Calculated properties

scheelite-type silver pertechnetate (#88), CB electrons
functional: r2SCAN + SOC
highest power factor normalised by the relaxation time at 300 K: 8.7 ×10¹⁰ W/(m K² s)
highest power factor normalised by the relaxation time at 600 K: 19 ×10¹⁰ W/(m K² s)
highest power factor normalised by the relaxation time at 900 K: 27 ×10¹⁰ W/(m K² s)

Ti₃Pt₄Sb₄ (#121), CB electrons
functional: r2SCAN + SOC
remark: The undoped crystal's own electrons and holes change the coefficient by 10 μV/K or more up to 10¹⁹ per cm³ at 900 K, and the second set's often at heavier doping and lower temperature too. Those values hang on the gap, and on giving electrons and holes the same relaxation time. HSE06 gives these bands a gap of 1.37 eV
highest power factor normalised by the relaxation time at 300 K: 8.1 ×10¹⁰ W/(m K² s)
highest power factor normalised by the relaxation time at 600 K: 21 ×10¹⁰ W/(m K² s)
highest power factor normalised by the relaxation time at 900 K: 30 ×10¹⁰ W/(m K² s)

Pd2In2O7 (Fd-3m), electrons
functional: r2SCAN + SOC
remark: The electrons are so heavy that they may hop rather than move in bands, which the calculation assumes
highest power factor normalised by the relaxation time at 300 K: 18 ×10¹⁰ W/(m K² s)
highest power factor normalised by the relaxation time at 600 K: 25 ×10¹⁰ W/(m K² s)
highest power factor normalised by the relaxation time at 900 K: 27 ×10¹⁰ W/(m K² s)

In₂GeTe₄ (#82), valence-band holes
functional: r2SCAN + SOC
remark: The undoped crystal's own electrons and holes change the coefficient by 10 μV/K or more up to 10¹⁸ per cm³ at 600 K and up to 10¹⁹ at 900 K, and the second set's often at heavier doping and lower temperature too. Those values, of which some even have their sign reversed, hang on the gap, and on giving electrons and holes the same relaxation time. r2SCAN usually makes a gap too narrow. HSE06 gives these bands a gap of 0.99 eV
highest power factor normalised by the relaxation time at 300 K: 19 ×10¹⁰ W/(m K² s)
highest power factor normalised by the relaxation time at 600 K: 36 ×10¹⁰ W/(m K² s)
highest power factor normalised by the relaxation time at 900 K: 45 ×10¹⁰ W/(m K² s)

AuInSe₂ (#121), CB electrons
functional: r2SCAN + SOC
highest power factor normalised by the relaxation time at 300 K: 6.5 ×10¹⁰ W/(m K² s)
highest power factor normalised by the relaxation time at 600 K: 19 ×10¹⁰ W/(m K² s)
highest power factor normalised by the relaxation time at 900 K: 32 ×10¹⁰ W/(m K² s)

Cu3TaSe3S (R3m), electrons
functional: r2SCAN + SOC
highest power factor normalised by the relaxation time at 300 K: 16 ×10¹⁰ W/(m K² s)
highest power factor normalised by the relaxation time at 600 K: 31 ×10¹⁰ W/(m K² s)
highest power factor normalised by the relaxation time at 900 K: 36 ×10¹⁰ W/(m K² s)

Tl2CS3 (C2/c), electrons
functional: HSE06 + SOC
highest power factor normalised by the relaxation time at 300 K: 13 ×10¹⁰ W/(m K² s)
highest power factor normalised by the relaxation time at 600 K: 29 ×10¹⁰ W/(m K² s)
highest power factor normalised by the relaxation time at 900 K: 37 ×10¹⁰ W/(m K² s)

B₂S₂O₉ (#5), valence-band holes
functional: r2SCAN + SOC
highest power factor normalised by the relaxation time at 300 K: 12 ×10¹⁰ W/(m K² s)
highest power factor normalised by the relaxation time at 600 K: 17 ×10¹⁰ W/(m K² s)
highest power factor normalised by the relaxation time at 900 K: 16 ×10¹⁰ W/(m K² s)

Li₂UMo₂O₁₀ (#2), CB electrons
functional: r2SCAN + SOC
remark: The electrons are so heavy that they may hop rather than move in bands, which the calculation assumes
highest power factor normalised by the relaxation time at 300 K: 1.1 ×10¹⁰ W/(m K² s)
highest power factor normalised by the relaxation time at 600 K: 0.81 ×10¹⁰ W/(m K² s)
highest power factor normalised by the relaxation time at 900 K: 0.78 ×10¹⁰ W/(m K² s)

In₃AlSb₄ (#121), valence-band holes
functional: HSE06 + SOC
highest power factor normalised by the relaxation time at 300 K: 4.6 ×10¹⁰ W/(m K² s)
highest power factor normalised by the relaxation time at 600 K: 14 ×10¹⁰ W/(m K² s)
highest power factor normalised by the relaxation time at 900 K: 29 ×10¹⁰ W/(m K² s)

SO₃ (sulfur(VI) oxide) (#14), CB electrons
functional: HSE06 + SOC
highest power factor normalised by the relaxation time at 300 K: 3.5 ×10¹⁰ W/(m K² s)
highest power factor normalised by the relaxation time at 600 K: 9.6 ×10¹⁰ W/(m K² s)
highest power factor normalised by the relaxation time at 900 K: 16 ×10¹⁰ W/(m K² s)

(NH4)2SrFe(CN)6·2H2O (C2/c), holes
functional: r2SCAN + SOC
remark: The holes are so heavy that they may hop rather than move in bands, which the calculation assumes
highest power factor normalised by the relaxation time at 300 K: 3.0 ×10¹⁰ W/(m K² s)
highest power factor normalised by the relaxation time at 600 K: 3.3 ×10¹⁰ W/(m K² s)
highest power factor normalised by the relaxation time at 900 K: 2.8 ×10¹⁰ W/(m K² s)